First-principles data

optB86b-vdW on r2SCAN geometries run on TiTaN2 [I41/amd], interstitial Na, an ordered alloy (remark: not checked against measurements; it pushes an atom of Ti off its site) finished: solution energy of Na relative to bulk Na = 8.69 eV